Simulation summary

According to r²SCAN, the (010) surface plane of BeZnTe2 (Cm) (film thickness 10.3 Å) has an electron affinity (EA) of 3.3 eV.
According to r²SCAN, the (11-20) surface plane of Ta2AlC (R3m) (film thickness 7.7 Å) has a nearest-neighbor distance averaged over all atoms of 2.276 Å, a separation of the film's two opposite outermost atomic planes of 6.095 Å and a minimum interatomic distance of 2.045 Å.
According to r2SCAN+SOC, the (110) surface plane of Pt3Pd2 (I4/mmm) (film thickness 3.9 Å) has a surface formation energy of 2.0 J m⁻².
At the r²SCAN level, neutral Al on the As site (Al_{As}) in Al4AsSb3 (P3m1) (72 atoms per supercell) shows a mean radial shift ⟨Δr⟩ of the defect's first neighbours (negative if inward) of 0.068 Å and a maximum change in position of a host atom of 0.091 Å.